DFT results

aqueous [Fe(C4H5NO4)(H2O)3]⁺ (octahedral, sextet, ligand bound by 1 amine N and 2 carboxyl O; ligand, in any protonation state: L-aspartate) was studied in B3LYP-D4/C-PCM with no outer waters, where its bond distance from iron to the nearest carboxyl oxygen of the ligand equals 1.928 Å, its maximum Fe–O(carboxyl) bond distance equals 1.980 Å, its length of the bond between Fe and the amine N of the ligand equals 2.135 Å, its minimum Fe–O(H2O) bond distance equals 2.091 Å and its longest Fe–O(H2O) bond equals 2.104 Å.